## V_O near the SiO2/relaxed Si0.25Ge0.75(001) interface, interface 2, depth 1.6 Å into a-SiO2, 2 silicon neighbors
DFT-HSE06 results
remark: one site in one model; shallow levels aren't counted
charge state with the lowest formation energy at every Fermi level in the Si0.25Ge0.75 gap: 0.00 e